Simulation summary

Compound	Space group	Case	observed	Functional	Remark	Electron effective mass [m0]
Rb2HfClBr5	I4mm	-	-	rSCAN	doubtful	1.58
CsLiGeF6	P312	-	-	DFT (r2SCAN)	-	0.64
Cu4I3Cl	P-43m, No. 215	-	-	DFT (r2SCAN)	-	0.21
LiCd2GaS4	I-4, No. 82	+1.5% biaxial strain in the (001) plane	-	GLLB-SC	-	0.25
Ga2BN3	Imm2, No. 44	at 2.5 GPa	-	DFT (PBEsol)	-	0.30
carbon dioxide phase III	-	at 6 GPa	-	r2SCAN+D3(BJ)	-	1.17
α-PbO2-type SnO2	Pbcn	-	SnO2 (P42/mnm): electron mass 0.3 m_e (density-of-states)	SOGGA	-	0.17
KNbO3 (potassium niobate)	Pm-3m, No. 221	at 12 GPa	-	DFT (r2SCAN)	-	0.40
Y2Se3 (yttrium(III) selenide)	P-3m1, No. 164	-	-	MN15-L	-	0.41
Mn3WO6	R-3	-1% uniaxial strain along [11-20]	-	TASK	not the ground state; doubtful	1.16
Mo3SSe5	Cm, No. 8	+0.75% biaxial strain in the (001) plane	-	GFN1-xTB (tight binding)	doubtful	0.83
NaLi2Ba3SbBi2	Imm2, No. 44	-	-	DFT (r2SCAN)	-	0.30
Pb3Ge5Se2Te6	Cm	-0.5% uniaxial strain along [100]	-	DFT (r2SCAN)	-	0.42
YSc6InN8	C2/m	-	-	DFT (PBEsol)	-	0.25
V2CoIrSi2	P-4m2	-	-	mBJ	doubtful	0.38
zincblende magnesium telluride	-	at 4.5 GPa	-	WC	-	0.36